Computed values

Calculations on a C atom (in C4H12N2Ti; bonded to 3 H and N; one of 4 alike) of the adsorbed product of the step Ti(NMe2)3* → Ti(NMe2)2* + NMe2* (earlier: Ti(NMe2)4 dissociates at its bond to NMe2) on bare Ir(111) (coverage 0.98 per nm²) with r2SCAN+rVV10 (remark: the product may have lower forms) yield a smallest bonded C–H distance of 1.09 Å, a max. C-H bond distance of 1.10 Å, a bonded C–N distance of 1.46 Å and a height above the topmost non-hydrogen atom of the adsorbate-free surface of 3.0 Å.
With r2SCAN+rVV10, we obtain for a C atom (bonded to 3 H and N; C-N 1.45 Å) of intact adsorbed Zr(NMe2)4 on OH-terminated m-ZrO2(-111) (4.5 bridging OH nm⁻²) (coverage 0.75 × 10¹⁴ cm⁻²) (remark: a bond of the surface opens) a smallest bonded C–H distance of 1.10 Å, a max. C-H bond distance of 1.11 Å and a height above the topmost non-hydrogen atom of the adsorbate-free surface of 3.9 Å.